First-principles data

MS2 predicts that Si2GeC (space group P-4m2) (remark: doubtful: the cell and its end members may not have kept one structure) has an energy of mixing from SiC and SiGe in the F-43m structure of 459.4 meV/atom.